Simulation summary

Compound	Case	Theory	Remark	Result
organosilicate glass (SiCOH) with one methyl group to each Si (modelled as Si22C22O33H66)	one CO molecule, at one cell's bottleneck, centred 1.5 Å from the nearest atom of the undisturbed glass, closest contact O to H 2.38 Å	r2SCAN+rVV10	not checked against measurements; the glass is a bond-switching model	E_a for permeation (highest transition state on the easiest route through the glass vs. the free gas) 0.40 eV; E_a for diffusion (highest transition state on the easiest route through the glass vs. the most stable site) 0.60 eV; zero-point energy correction to the permeation barrier 0.04 eV
a-SiCN:H with 39 at.% H (modeled as Si36N22C28H54)	one CH4 molecule, closest guest–host pair H···H at 1.91 Å, in one cell's bottleneck centred 1.97 Å from the nearest atom of the glass without the guest	r2SCAN on r2SCAN+rVV10 geometries	not checked against measurements; the glass is a bond-switching model; one of the path's saddles is unconfirmed, so the barrier may be too low	E_a for permeation (highest transition state on the easiest route through the glass vs. the free gas) 0.93 eV; E_a for diffusion (highest transition state on the easiest route through the glass vs. the most stable site) 0.87 eV
a-Si4O5N2	one Ne atom, at the migration bottleneck of one glass model, inside a ring with 6 Si, 1 N and 5 O members, centred 2.07 Å from the nearest atom before gas insertion, tightest contact 2.35 Å from guest Ne to host O	r2SCAN+rVV10	not checked against measurements; a learned potential made the glass	E_a for permeation (highest transition state on the easiest route through the glass vs. the free gas) 0.65 eV; E_a for diffusion (highest transition state on the easiest route through the glass vs. the most stable site) 0.81 eV; zero-point energy correction to the permeation barrier 0.03 eV
borophosphosilicate glass with three B and two P to 14 Si (modelled as Si28B6P4O75)	one NH3 molecule	rev-vdW-DF2 on r2SCAN+rVV10 geometries	not checked against measurements; the glass is a bond-switching model; in some cells a lower path may be missing, or the barrier is only a lower bound for its path	median of E_TS − E_gas for permeation over 5 cells (TS: highest point of the easiest path through the glass, gas: free-gas reference state) 0.44 eV
phosphosilicate glass (PSG) with P:Si = 1:8 (Si32P4O74 model)	one CO2 molecule, at the migration bottleneck of one glass model, inside a ring with 7 Si, 1 P and 8 O members, centred 2.04 Å from the nearest atom before gas insertion, tightest contact 2.48 Å from guest C to host O	rev-vdW-DF2 on r2SCAN+rVV10 geometries	not checked against measurements; the glass is a bond-switching model	E_a for permeation (highest transition state on the easiest route through the glass vs. the free gas) 1.12 eV; E_a for diffusion (highest transition state on the easiest route through the glass vs. the most stable site) 1.48 eV
a-SiO2	one CH4 molecule, at one supercell's bottleneck, ringed by 7 Si and 7 O atoms and centred 2.26 Å from the nearest atom of the empty host, with a closest H–O contact of 2.13 Å	r2SCAN on r2SCAN+rVV10 geometries	not checked against measurements; a learned potential made the glass	E_a for permeation (highest transition state on the easiest route through the glass vs. the free gas) 1.72 eV; E_a for diffusion (highest transition state on the easiest route through the glass vs. the most stable site) 1.71 eV
organosilicate glass (SiCOH) with CH3/Si = 2/3 (Si27C18O45H54 model)	one CH4 molecule, closest guest–host pair H···H at 2.15 Å, in one cell's bottleneck centred 1.77 Å from the nearest atom of the glass without the guest	rev-vdW-DF2 on r2SCAN+rVV10 geometries	not checked against measurements; the glass is a bond-switching model; the gas only turns or shifts at the saddle; one of the path's saddles is unconfirmed, so the barrier may be too low; a lower path may be missing; the top is approximate, as no saddle converged	E_a for permeation (highest transition state on the easiest route through the glass vs. the free gas) 0.23 eV; E_a for diffusion (highest transition state on the easiest route through the glass vs. the most stable site) 0.41 eV
amorphous Si40C44H60 (SiC:H, [H] = 42 at.%)	one triplet O2 molecule, one cell's bottleneck, 9 Si/9 C ring, center 1.55 Å from nearest undisplaced glass atom, min. contact O–H 1.79 Å	rev-vdW-DF2 on r2SCAN+rVV10 geometries	not checked against measurements; the glass is a bond-switching model; the search can miss sites where the gas takes an electron or reacts	E_a for permeation (highest transition state on the easiest route through the glass vs. the free gas) 1.54 eV; E_a for diffusion (highest transition state on the easiest route through the glass vs. the most stable site) 1.87 eV
non-crystalline silicon oxycarbide containing 9 atom % C but no H (simulation cell Si42C10O64)	one NO molecule, at the migration bottleneck of one glass model, inside a ring with 10 Si, 1 C and 9 O members, centred 2.35 Å from the nearest atom before gas insertion, tightest contact 2.46 Å from guest N to host O	r2SCAN+rVV10	not checked against measurements; the glass is a bond-switching model; the search can miss sites where the gas takes an electron or reacts	E_a for permeation (highest transition state on the easiest route through the glass vs. the free gas) 0.27 eV; E_a for diffusion (highest transition state on the easiest route through the glass vs. the most stable site) 0.65 eV; zero-point energy correction to the permeation barrier 0.05 eV
amorphous SiOCN (hydrogen content 11 at.%, cell composition Si40O40N18C10H14)	one HCl molecule, at one cell's bottleneck, in a ring of 8 Si, 1 C, 2 N and 5 O atoms, centred 2.19 Å from the nearest atom of the undisturbed glass, closest contact H to H 2.09 Å	r2SCAN+rVV10	not checked against measurements; the glass is a bond-switching model; for the intact gas, which may also react with the glass	E_a for permeation (highest transition state on the easiest route through the glass vs. the free gas) 0.46 eV; E_a for diffusion (highest transition state on the easiest route through the glass vs. the most stable site) 0.97 eV; zero-point energy correction to the permeation barrier 0.07 eV
F-doped silicon oxide (SiOF) with 7 at.% F (amorphous Si36F8O68 model)	one NH3 molecule, at one supercell's bottleneck, ringed by 8 Si and 8 O atoms and centred 2.28 Å from the nearest atom of the empty host, with a closest H–O contact of 2.07 Å	PBE0-D3(BJ) on r2SCAN+rVV10 geometries	not checked against measurements; the glass is a bond-switching model	E_a for permeation (highest transition state on the easiest route through the glass vs. the free gas) 0.15 eV; E_a for diffusion (highest transition state on the easiest route through the glass vs. the most stable site) 0.75 eV
amorphous SiBCN with 8% H (modelled as Si28B24N54C8H10)	one H2 molecule, at one cell's bottleneck, in a ring of 3 Si, 4 B, 1 C and 6 N atoms, centred 1.54 Å from the nearest atom of the undisturbed glass, closest contact H to H 1.79 Å	PBE0-D3(BJ) on r2SCAN+rVV10 geometries	not checked against measurements; the glass is a bond-switching model; for the intact gas, which may also react with the glass	E_a for permeation (highest transition state on the easiest route through the glass vs. the free gas) 0.51 eV; E_a for diffusion (highest transition state on the easiest route through the glass vs. the most stable site) 0.69 eV
a-SiO2 (1 OH per 6 Si, Si36O75H6 supercell)	one HCl molecule, at one supercell's bottleneck, ringed by 7 Si and 7 O atoms and centred 2 Å from the nearest atom of the empty host, with a closest H–O contact of 1.82 Å	rev-vdW-DF2 on r2SCAN+rVV10 geometries	not checked against measurements; the glass is a bond-switching model; a lower path may be missing	E_a for permeation (highest transition state on the easiest route through the glass vs. the free gas) 1.44 eV; E_a for diffusion (highest transition state on the easiest route through the glass vs. the most stable site) 1.91 eV
a-Al3O3N	one H2 molecule	r2SCAN+rVV10	not checked against measurements; a learned potential made the glass; for the intact gas, which may also react with the glass	median of E_TS − E_gas for permeation over 5 cells (TS: highest point of the easiest path through the glass, gas: free-gas reference state) 2.21 eV; E_perm incl. ZPE (top of easiest path through the glass vs. free gas, median of 5 cells) 2.42 eV; median diffusion barrier over 5 cells (highest point on the lowest-barrier path through the glass, relative to the lowest-energy site) 1.90 eV; median ZPE-corrected diffusion barrier over 5 cells, from the most stable site to the highest point of the easiest path through the amorphous network 1.95 eV
methyl-terminated OSG (SiCOH) with Me/Si ≈ 0.33 (Si30C10O55H30 cell)	one CH4 molecule, closest guest–host pair H···H at 2.01 Å, in one cell's bottleneck centred 1.27 Å from the nearest atom of the glass without the guest	r2SCAN+rVV10	not checked against measurements; the glass is a bond-switching model	E_a for permeation (highest transition state on the easiest route through the glass vs. the free gas) 0.48 eV; E_a for diffusion (highest transition state on the easiest route through the glass vs. the most stable site) 0.74 eV; zero-point energy correction to the permeation barrier 0.07 eV
hydrogenated a-Si containing 10 atomic percent hydrogen (represented by H12Si108)	one N2 molecule, at the diffusion bottleneck of one model cell, within a ring of 11 silicon atoms, centred 1.28 Å from the nearest atom of the undistorted glass, with a closest contact of 2.22 Å between N and H	r2SCAN on r2SCAN+rVV10 geometries	not checked against measurements; a learned potential made the glass; for the intact gas, which may also react with the glass; the gas is partly an ion, which semilocal DFT favours	E_a for permeation (highest transition state on the easiest route through the glass vs. the free gas) 2.81 eV; E_a for diffusion (highest transition state on the easiest route through the glass vs. the most stable site) 2.10 eV
a-Nb2O5	one H2 molecule, at one supercell's bottleneck, ringed by 6 Nb and 6 O atoms and centred 2.03 Å from the nearest atom of the empty host, with a closest H–O contact of 2.04 Å	rev-vdW-DF2 on r2SCAN+rVV10 geometries	not checked against measurements; a learned potential made the glass	E_a for permeation (highest transition state on the easiest route through the glass vs. the free gas) 0.87 eV; E_a for diffusion (highest transition state on the easiest route through the glass vs. the most stable site) 0.89 eV
hydrogenated amorphous carbon (a-C:H, 36 at.% H, C96H54 cell)	one H2 molecule, passing through the 23-membered carbon ring at one cell's bottleneck, centered 1.64 Å from the nearest atom of the glass before gas insertion, closest approach H to H 1.73 Å	PBE0-D3(BJ) on r2SCAN+rVV10 geometries	the same calculation in r2SCAN+rVV10 missed its lab check on average over such films; the glass is a bond-switching model	E_a for permeation (highest transition state on the easiest route through the glass vs. the free gas) 0.62 eV; E_a for diffusion (highest transition state on the easiest route through the glass vs. the most stable site) 0.68 eV
hydrogenated amorphous silicon nitride (a-SiN:H, 20 at.% H, Si44N62H26 supercell)	one CH4 molecule, one supercell's bottleneck, ring window of 6 Si + 6 N atoms, centered 1.77 Å from the nearest atom of the guest-free host, minimum contact distance d(H–H) = 1.62 Å	PBE0-D3(BJ) on r2SCAN+rVV10 geometries	not checked against measurements; the glass is a bond-switching model	E_a for permeation (highest transition state on the easiest route through the glass vs. the free gas) 3.45 eV; E_a for diffusion (highest transition state on the easiest route through the glass vs. the most stable site) 3.18 eV
a-Si2N2O	one Ar atom	PBE0-D3(BJ) on r2SCAN+rVV10 geometries	not checked against measurements; a learned potential made the glass	median of E_TS − E_gas for permeation over 5 cells (TS: highest point of the easiest path through the glass, gas: free-gas reference state) 4.76 eV
CH2-bridged OSG (SiCOH) with CH2 at 25% of the bridging sites (modeled as Si32C16O48H32)	one Xe atom, one cell's bottleneck, 10 Si/3 C/7 O ring, center 1.27 Å from nearest pristine-glass atom, min. contact 2.57 Å (Xe–H)	r2SCAN+rVV10	not checked against measurements; the glass is a bond-switching model	E_a for permeation (highest transition state on the easiest route through the glass vs. the free gas) 1.97 eV; E_a for diffusion (highest transition state on the easiest route through the glass vs. the most stable site) 2.33 eV; zero-point energy correction to the permeation barrier 0.01 eV